First-principles data

Compound & Space group & Method & Formation energy [eV per atom] \\
\hline
TlInZr2O6 & Amm2 & GGA-PBEsol & -2.41 \\